Simulation summary

Formula  Space group  Case  Theory  Remark  Result
monoclinic HfO<sub>2</sub>  -  La-on-Hf substitution, charge 0, spin 1/2, about C1 symmetry, nucleus: O with 1 O at 2.10 Å and 4 Hf at 2.19 to 2.46 Å, 2.1 Å from the atom with the most spin  r²SCAN on HSE06 geometries  -  ¹⁷O quadrupolar coupling constant C<sub>Q</sub> -6.48 MHz; spin density integrated over the atom's Voronoi cell 0.425 electrons
α-quartz SiO<sub>2</sub>  P3<sub>2</sub>21  interstitial O adjacent to a Zr-on-Si substitution, charge +2, spin 1, about C1 symmetry, nucleus: O with 1 O at 1.22 Å, part of the defect and with the most spin  r²SCAN on HSE06 geometries  -  ¹⁷O quadrupolar coupling constant C<sub>Q</sub> -8.79 MHz; spin density integrated over the atom's Voronoi cell 1.131 electrons
corundum (Al<sub>2</sub>O<sub>3</sub>)  -  O vacancy adjacent to a Si-on-Al substitution, charge -2, spin 1/2, about C1 symmetry, nucleus: O with 4 Al at 1.87 to 1.94 Å, 3.36 Å from the atom with the most spin  DFT-HSE06  the sign means little, as η is near 1  ¹⁷O quadrupolar coupling constant C<sub>Q</sub> 2.28 MHz; EFG asymmetry (V<sub>xx</sub> − V<sub>yy</sub>)/V<sub>zz</sub> 0.90